Calculated properties

low quartz (SiO2), H interstitial complexed with Mg at the Si position | hybrid DFT (HSE06) (remark: the host may rearrange around Mg_Si–H_i(+1); the host may rearrange around Mg_Si(0)) | E_b for Mg_Si^× + H_i^• ⇌ (Mg_Si-H_i)^• (positive means attraction) 1.83 eV
strontium gallium arsenide SrGa2As2 (P2/m), Se at the As position, lattice site 2n, (x, y, z) = (0.26, 0.5, 0.53), synthesis conditions where the defect forms most readily | r2SCAN with HSE06 band edges | defect formation energy at the valence band maximum (q = +1) 1.18 eV | defect formation energy at the valence band maximum (q = 0) 2.00 eV | defect formation energy at the valence band maximum (q = -1) 2.83 eV
barium samarium osmium oxide Ba2SmOsO6 (Fm-3m), (100) surface plane, O-terminated, with 2 Ba beneath, from the bulk band edges | hybrid DFT (HSE06) (remark: 4f levels left out) | ionization potential (IP) 3.58 eV
sodium iron zirconium fluoride NaFeZr2F11 (C2/m), (11-1) surface plane, FeF2-terminated, with F beneath, from the bulk band edges | r2SCAN+U | conduction band minimum below the vacuum level 2.78 eV